GGA-PBEsol gives Al_Sn in a sheet of NbSnS4 (16.7% Al-doped) a WF of 5.65 eV.